DFT results

Crystal  Symmetry  Case  Method  Remark  Result
Ga3InP2Sb2  #160  -  DFT (PBEsol)  -  volume per atom 25.5 A^3/atom
InS3Si  #162  +1% biaxial (0001) strain at constant perpendicular cell length  PET-MAD-S 1.6+D3(BJ) (machine-learned potential)  without LO-TO splitting  highest Γ-point phonon frequency 613 cm⁻¹
Ta2CrMn2Fe  C2/m  -  DFT (r2SCAN)  doubtful  volume per atom 13.7 A^3/atom
NiAuBi2  P-3m1  on the lattice of NiAuSn2  DFT (PBEsol)  doubtful  average electron speed at the Fermi level 7.655 10⁵ m/s